1. CdInAsS in R3m: r2SCAN+rVV10 shifted to the HSE06 gap calculated excess of the optical onset over the energy gap 0.05 eV, photon energy hν at the 10 per micron onset of direct absorption 2.33 eV, α_direct at λ = 589 nm 6.4 per μm, ideal solar cell efficiency for a 0.5 μm thick absorber with direct absorption only 27.7 %
2. MnInCl2F in P4/mmm: r2SCAN+U shifted to the HSE06 gap calculated excess of the optical onset over the energy gap 0.16 eV, photon energy hν at the 10 per micron onset of direct absorption 4.03 eV, α_direct at λ = 589 nm 0.00 per μm, ideal solar cell efficiency for a 0.5 μm thick absorber with direct absorption only 8.5 %
3. CsRbAgP in P21/m: r2SCAN+rVV10 shifted to the HSE06 gap calculated excess of the optical onset over the energy gap 0.21 eV, photon energy hν at the 10 per micron onset of direct absorption 2.40 eV, α_direct at λ = 589 nm 1.6 per μm, ideal solar cell efficiency for a 0.5 μm thick absorber with direct absorption only 22.5 %
4. Na2MnO2 in C2/c: r2SCAN+U shifted to the HSE06 gap calculated excess of the optical onset over the energy gap 0.19 eV, photon energy hν at the 10 per micron onset of direct absorption 4.95 eV, α_direct at λ = 589 nm 0.00 per μm, ideal solar cell efficiency for a 0.5 μm thick absorber with direct absorption only 11.4 %
5. Ba2SnSe2S2 in P21/m: r2SCAN+rVV10 shifted to the HSE06 gap calculated excess of the optical onset over the energy gap 0.10 eV, photon energy hν at the 10 per micron onset of direct absorption 3.58 eV, α_direct at λ = 589 nm 0.00 per μm, ideal solar cell efficiency for a 0.5 μm thick absorber with direct absorption only 8.1 %
6. PtGeAs in P21/c: r2SCAN shifted to the HSE06 gap calculated excess of the optical onset over the energy gap 0.42 eV, photon energy hν at the 10 per micron onset of direct absorption 0.88 eV, α_direct at λ = 589 nm 45 per μm, ideal solar cell efficiency for a 0.5 μm thick absorber with direct absorption only 1.3 %
7. Li2Ba2USe5 in C2/m: r2SCAN+rVV10 shifted to the HSE06 gap calculated excess of the optical onset over the energy gap 0.30 eV, photon energy hν at the 10 per micron onset of direct absorption 2.99 eV, α_direct at λ = 589 nm 0.00 per μm, ideal solar cell efficiency for a 0.5 μm thick absorber with direct absorption only 11.2 %
8. Rb3NaAu2Bi2 in Pm: r2SCAN+rVV10 shifted to the HSE06 gap calculated excess of the optical onset over the energy gap 0.40 eV, photon energy hν at the 10 per micron onset of direct absorption 1.88 eV, α_direct at λ = 589 nm 30 per μm, ideal solar cell efficiency for a 0.5 μm thick absorber with direct absorption only 23.3 %
9. La2CuFeO6 in R-3: r2SCAN+U shifted to the HSE06 gap calculated excess of the optical onset over the energy gap 0.46 eV, photon energy hν at the 10 per micron onset of direct absorption 1.95 eV, α_direct at λ = 589 nm 59 per μm, ideal solar cell efficiency for a 0.5 μm thick absorber with direct absorption only 17.9 %
10. K2CdNpSe4 in P2/m: r2SCAN+rVV10 shifted to the HSE06 gap calculated excess of the optical onset over the energy gap 0.37 eV, photon energy hν at the 10 per micron onset of direct absorption 3.06 eV, α_direct at λ = 589 nm 1.1 per μm, ideal solar cell efficiency for a 0.5 μm thick absorber with direct absorption only 16.2 %
11. Ac2CoPuO8 in P-1: r2SCAN+U shifted to the HSE06 gap calculated excess of the optical onset over the energy gap 0.45 eV, photon energy hν at the 10 per micron onset of direct absorption 2.98 eV, α_direct at λ = 589 nm 0.00 per μm, ideal solar cell efficiency for a 0.5 μm thick absorber with direct absorption only 9.7 %
12. La7Mo7O30 in R-3: r2SCAN+U shifted to the HSE06 gap calculated excess of the optical onset over the energy gap 0.09 eV, photon energy hν at the 10 per micron onset of direct absorption 1.62 eV, α_direct at λ = 589 nm 1.8 per μm, ideal solar cell efficiency for a 0.5 μm thick absorber with direct absorption only 23.6 %
13. CuPtCl4 in C2/c: r2SCAN+rVV10 shifted to the HSE06 gap calculated excess of the optical onset over the energy gap 0.03 eV, photon energy hν at the 10 per micron onset of direct absorption 1.77 eV, α_direct at λ = 589 nm 19 per μm, ideal solar cell efficiency for a 0.5 μm thick absorber with direct absorption only 28.8 %
14. ZnMnTeSe in R3m: r2SCAN+rVV10 shifted to the HSE06 gap calculated excess of the optical onset over the energy gap 0.18 eV, photon energy hν at the 10 per micron onset of direct absorption 3.28 eV, α_direct at λ = 589 nm 0.00 per μm, ideal solar cell efficiency for a 0.5 μm thick absorber with direct absorption only 6.7 %
15. Sn2SiS4 in P21/m: r2SCAN+rVV10 shifted to the HSE06 gap calculated excess of the optical onset over the energy gap 0.53 eV, photon energy hν at the 10 per micron onset of direct absorption 2.86 eV, α_direct at λ = 589 nm 0.00 per μm, ideal solar cell efficiency for a 0.5 μm thick absorber with direct absorption only 9.4 %
16. Ba3Ag2S4 in C2/m: r2SCAN+rVV10 shifted to the HSE06 gap calculated excess of the optical onset over the energy gap 0.10 eV, photon energy hν at the 10 per micron onset of direct absorption 3.25 eV, α_direct at λ = 589 nm 0.00 per μm, ideal solar cell efficiency for a 0.5 μm thick absorber with direct absorption only 7.3 %